| Crystal | Symmetry | System | Method | Remark | Result |
|---|---|---|---|---|---|
| (21-31) twin boundary of hexagonal close-packed Zr | - | - | GGA-PBEsol | not checked against measurements; may depend on the cell's size; the boundary is a wide layer | work of separation of the interface 3.17 J/m^2 |
| GeTe | R3m | polar rhombohedral structure, in shear on (11-20) along [-1101], other stresses relaxed | GGA-PBEsol | the same calculation in r2SCAN missed its lab check | theoretical strength in shear τth (first local maximum of the Cauchy stress) 3.89 GPa |
| gas-phase oxidative addition Mo(EtCp)2 + Si2H6 → Mo(EtCp)2(SiH3)2 | - | - | ωB97X-D3(BJ) | - | length of the broken Si–Si bond at the product geometry 3.05 Å; product-state Si–Si bond order from Mayer analysis (bond broken in the reaction) 0.06; newly formed Mo–Si bond distance in the product 2.49 Å; Mo Hirshfeld charge (product) 0.29 e |
| In-Ga-Zn oxide (amorphous, 4:1:1 metal atomic ratio) | - | O atom (bonded to 2 In, 1 Ga and 1 Zn; 3.66 Å from the defect) at an O vacancy holding one H (charge -1; as H on metal; the missing O was bonded to 2 In, 1 Ga and 1 Zn; nearest metals Zn at 2.0 Å, In at 2.2 Å, In at 2.3 Å, Ga at 2.5 Å and Ga at 3.3 Å) | LAK on r2SCAN geometries | such values missed their lab check; a learned potential made the glass; it may ionize in a larger cell; metals trap two of the electrons, and in HSE06 such forms are almost never as stable as charge +1 | oxygen-17 quadrupolar coupling C_Q -1.80 MHz |
| the aqueous equilibrium [Hg(C2HO4)(H2O)5]⁺ ⇌ [Hg(C2O4)(H2O)3] + 2 H2O + H⁺ | - | ligand, in any protonation state: oxalate | LC-ωPBE-D3(BJ)/SMD//B3LYP-D4 with no outer waters and a literature proton hydration energy | the same calculation in ωB97M-V/SMD missed its lab check; the method's mean absolute error on like measurements is 4.1 log units | acid ionization constant (pK_a) at 25 °C -1.5 |
| GaMe3 adsorbed on hydroxylated MgO(111), with 13.1 bridging OH per nm² | - | molecularly adsorbed at 1.09 per nm² | r2SCAN+rVV10 | not checked against measurements | adsorption energy E_ads (negative = exothermic) -1.09 eV |
| amorphous Ta₅₀N₃₂O₁₈ with one Ta atom replaced by B | - | mean across local environments, one per site | r²SCAN | a learned potential made the glass | Bader charge of B -0.20 e; Bader atomic volume of B 10.2 Å³; magnetic moment of B 0 μB; dNN of B 1.64 Å |
| MgZn₇Se₈ | F-43m, no. 216 | Pt at the Mg position, chemically ordered alloy | r²SCAN | the spin is unsure | unpaired electron count at charge 0 2; unpaired electron count at charge -1 1; unpaired electron count at charge -2 0.0; Pt site-projected magnetic moment inside the PAW augmentation sphere, defect charge 0 0.93 μB; Pt site-projected magnetic moment inside the PAW augmentation sphere, defect charge -1 0.55 μB |
| polar orthorhombic (Pca21) Hf0.5Zr0.5O2 with Sc on 12.5% of the cation sites and W on 6.25% of the cation sites | - | stress-free, one quasi-random Hf13Zr13Sc4W2O64 cell, uniform polarization reversal with oxygen crossing the cation planes, through Pbcm | r²SCAN | not checked against measurements | activation barrier for ferroelectric switching 174.3 meV per formula unit; ΔE between final and initial polarization states, E_final − E_initial, with dopants kept on their original sites 0.8 meV per formula unit; c-axis spontaneous polarization, half the polarization change on switching 72.9 μC/cm2 |
| cleavage of the Mo–O bond by aqueous OH⁻ in the MoO₂(OH)-OMoO₂OH cluster model of MoO₃ | - | extra explicit H2O: 6, etchant: 1 mol/L, reaction type: hydrolysis | ωB97M-V/SMD//B3LYP-D4 | this method missed its lab check; the change with temperature is unreliable; the metal has fewer neighbors than in many solids, so may react far more easily than its film; the metal may hold too few waters; ωB97M-V's barriers on metals are below measured ones; forms with a further bridge, which can be much lower, were left out | Δ‡G at 80 °C (greatest increase from the reactants or any preceding local minimum) 42.5 kJ mol⁻¹; common logarithm of the transition-state theory (TST) rate per bond per second in 1 molar etchant at 80 °C 6.6 |
| C₂H₅ on Ir(111) with 1.9 preadsorbed MeCp ligands per nm² | - | A = 1.61 nm² | r2SCAN+rVV10//rev-vdW-DF2 | the same calculation in rev-vdW-DF2 missed its lab check on clean surfaces; the clean surface's cell may differ in width | adsorption energy difference from the bare surface (positive if weaker) 0.10 eV |
| (0001) facet of LaF₃ | - | ligand transfer F* + BF2Cl → Cl* + BF3, which hands Cl to a top La atom (originally bonded to 9 F), cell area 1.33 nm² | rev-vdW-DF2//r2SCAN+rVV10 | not checked against measurements | most strongly bound state energy found, relative to the isolated reactants -1.77 eV; ΔE_reaction, most strongly bound state found to noninteracting products 1.07 eV |
| one F atom on free-standing graphene with a hole left by removing the six carbons of one ring | - | - | RPBE-D3(0) on r2SCAN+rVV10 geometries | barely checked against measurements | binding energy Eb at the lowest-energy site (with respect to the isolated atom, positive for binding) 5.18 eV; deepest-site energy referenced to half the gas-phase F₂ energy, negative if favorable -4.21 eV; relative stability vs an adatom on the pristine sheet at the deepest site (negative = more stable) -3.65 eV |
| m-hafnium oxide | - | complex of C at the O position and Ca at the Hf position, charge 0, spin 1, on the O site with 3 Hf at a mean 2.08 Å, about C1 symmetry, nucleus: Hf with 6 O at 2.10 to 2.17 Å and 1 C at 2.34 Å, 2.34 Å from the atom with the most spin | PBEsol on HSE06 geometries | - | Voronoi spin population of the atom 0.090 electrons |
| Ti solute at the fcc Al Σ3 (111)[1-10] STGB (coherent twin) | - | on Al sites, solute coverage 2.89 atoms/nm² | r²SCAN | the solute's site lies off the boundary plane | shortest titanium-aluminum distance 2.80 Å; segregation-induced normal expansion of the grain boundary, relative to the undecorated boundary -0.02 Å |
| amorphous In-Ga-O with In:Ga = 1:2 | - | O atom (bonded to 3 Ga; 2.52 Å from the defect) at interstitial H (charge -1; as a hydroxyl; nearest metals Ga at 2.4 Å, Ga at 2.5 Å, Ga at 2.7 Å, Ga at 2.8 Å and In at 3.2 Å) | HSE06 on r2SCAN geometries | such values missed their lab check; a learned potential made the glass; it may ionize in a larger cell; metals trap two of the electrons, and in HSE06 such forms are almost never as stable as charge +1; the sign means little, as η is near 1 | oxygen-17 quadrupolar coupling C_Q -4.60 MHz |
| Si dangling bond with mixed back-bonding (two O, one Si) near SiO₂-covered Si(111) | - | 1.4 Å into the amorphous SiO2 from interface 1, total charge 0, reaction: Si• + HF → Si-F + H | r²SCAN | one path at one site in one model; the released atom ends up bonded, not free; not checked against measurements | formation energy of the initial state from the neutral dangling bond and gas-phase HF -0.21 eV; apparent activation energy relative to the separated neutral dangling bond and gas-phase HF -0.10 eV |
| water-induced Ga–O bond scission in aqueous GaCl₂(H₂O)-OGa(OH)₂(H₂O) (a molecular model of Ga₂O₃) | - | pure-water hydrolysis, 3 explicit water molecules added | ωB97M-V/C-PCM//B3LYP-D4 | this method missed its lab check; the change with temperature is unreliable; the metal has fewer neighbors than in many solids, so may react far more easily than its film; the metal may hold too few waters; ωB97M-V's barriers on metals are below measured ones; forms with a further bridge, which can be much lower, were left out | log10 of the Eyring rate constant per bond (s⁻¹) in pure water at 80 °C 9.1; log10 of the Eyring rate constant per bond (s⁻¹) in pure water at 160 °C 8.3 |
| Ce-substituted beta-Ga₂O₃ (C2/m, Ga-site fraction 1.67%, dopant concentration 6.3×10²⁰ cm⁻³) | - | ordered neutral dopants, site CN = 6 (O neighbors), undoped-host lattice (r2SCAN), w/o SOC | TASK on r2SCAN geometries | the same calculation in HSE06 missed its lab check; dopant states pin the Fermi level, so the carrier count is an estimate | Fermi energy EF above the valence-band maximum (VBM) 4.448 eV; blue shift of the absorption edge 0.388 eV |
| the gas-phase dissociation TeCl(OtBu) → Te(OtBu) + Cl | - | - | ωB97M-V//ωB97X-D3(BJ) | not checked against measurements | ΔE_diss(0 K) 2.73 eV |
| short-circuited TiN(111)/ZrO₂(001)/TiN(111) capacitor with a polar Pca2_1 film and Ti-terminated electrodes | - | 8 cation planes thick, rock-salt TiN strained to fit the film, abrupt single-domain model, polarization counted from cubic fluorite, with 1/2 F added for each outermost cation at its top interface, polarized away from the top interface, at the interface that the polarization points away from | r2SCAN+rVV10 | not checked against measurements | greatest out-of-plane protrusion of the film's O atoms past its interfacial cation layer 1.70 Å |
| α-cristobalite SiO₂(101) slab bearing 4.9 single silanols (≡Si-OH) per square nanometer of surface | - | band of the Si-O stretch of OH bonded to Hf and Si (one mode per cell) at the reacting site after the step O-HfI3* + H → O-HfI2* + HI (earlier: HfI4 binds at O-H and loses I as HI), simulation cell of 1.6 nm² | GGA-PBEsol | such values missed their lab check in r2SCAN+rVV10; the product may have lower forms; less sure, as it couples to atoms that were held | band position (harmonic approximation) 780 cm⁻¹ |
| gallium arsenide | - | complex of N at the As position and Se at the As position, charge 0, spin 1/2, about Cs symmetry, nucleus: Ga with 4 As at 2.45 to 2.47 Å, 7.61 Å from the atom with the most spin, mean of 2 alike | r2SCAN on HSE06 geometries | this charge is never the stable one; the cell is far too small for this state; rough, as it's sensitive to the k-mesh; the isotropic part lacks core polarization; in a test radical the isotropic part was over 25% off the all-electron value | ⁶⁹Ga isotropic hyperfine coupling 153 MHz; b(⁶⁹Ga) (axial hf term, A∥ = a + 2b) 2.28 MHz |
| Mo (bcc) sigma-5 (210)[001] symmetric tilt boundary containing Rh | - | Mo-site substitution at the loosest site, GB area per solute 0.89 nm² | r²SCAN | this method missed its lab check | E_seg relative to a substitutional site in bulk Mo (negative if bound) -0.83 eV |
| rutile cell of 16 TiO₂ formula units in which 1 In and 1 Sb occupy Ti sites | - | most stable arrangement identified, unstressed, Cm (No. 8), ideal rutile frame with a ≤ b, mechanically clamped monodomain at 0 K | GGA-PBEsol | the same calculation in r2SCAN+rVV10 missed its lab check; the rutile cell can't hold a distortion that may lower it; a very soft mode makes the permittivity uncertain along one axis; functionals disagree over twofold along one direction; functionals disagree on whether it's polar; the cell is polar, so this may be a frozen ferroelectric's response; undoped rutile TiO2 comes out much too soft | static relative permittivity εr (lowest principal value) 134; middle eigenvalue of the static dielectric tensor 372; largest principal static dielectric constant 1710 |
| CH₃N(CH₃)CH₂CH(O)N(CH₃)CH₃(ads) → CH₃N(CH₃)CH₂CHN(CH₃)CH₃(ads) + O(ads) on the Co(0001) surface | - | - | RPBE//rev-vdW-DF2 | not checked against measurements | ΔrE for separately adsorbed species 0.08 eV |
| amorphous In-Ga-Zn oxide (In:Ga:Zn = 1:4:1) | - | O atom (neighbours Ga at 1.86 Å (which has 5 O), Ga at 1.89 Å (5 O), In at 2.11 Å (5 O)), defect-free, quenched sample 7 | LAK ΔSCF on r2SCAN geometries | not checked against measurements; a learned potential made the glass | XPS chemical shift ΔEb of the O 1s level relative to its mean in the defect-free film -0.28 eV |
| O out-diffusion at the N-terminated ε-TaN(10-11) surface | - | surface coverage of 4.8 O atoms per nm², 4 per supercell, most weakly adsorbed atom going from its most favorable site no deeper than 2.15 Å to its most favorable surface site, the rest left on the surface | r2SCAN+rVV10 on rescaled rev-vdW-DF2 geometries | not checked against measurements; metastable, as a structure with another adatom moved lies lower; the saddle leads to a state with a displaced host atom; the saddle leads to a state with another adatom moved; not the effective barrier, as the route passes a lower minimum that would trap the atom | saddle-point energy relative to the initial site, ZPE not included 1.72 eV |
| wurtzite GaN | P63mc | Mg on Ga's site next to a vacancy of N, net spin 0 μB at charge +2 and 1 μB at charge +1 | DD-r2SCAN | one charge is never the lowest (negative U); such values missed their lab check | emission linewidth at 0 K for electron capture by the +2 charge state 0.42 eV |
| the transition state of the gas-phase protolysis Hf(OH)2Cl2 + H2O → Hf(OH)3Cl + HCl | - | singlet path | ωB97X-D3(BJ) | - | length of the breaking Hf–Cl bond 2.87 Å; Hf-Cl Mayer bond order (breaking bond) 0.31; length of the breaking H–O bond 1.46 Å; H-O Mayer bond order (breaking bond) 0.18; incipient Hf–O bond distance 2.04 Å; Mayer's bond order for the nascent hafnium-oxygen bond 0.78 |
| wurtzite ZnS with Ca on 33.3% of the cation sites | - | stress-free, one quasi-random Zn32Ca16S48 cell, single domain | HSE | not checked against measurements | film piezoelectric modulus d33,f under substrate clamping, along c 18.10 pm/V |
| sphalerite-type ZnS with Ca occupying 8.33% of the cation sublattice | - | fully relaxed Zn₄₄Ca₄S₄₈ supercell, one special quasi-random structure | HSE06 on r2SCAN+rVV10 geometries | not checked against measurements | valence band edge relative to the wurtzite VBM, with levels aligned at the anions 0.00 eV; LUMO level relative to the wurtzite phase's LUMO, aligned at the anions -0.06 eV |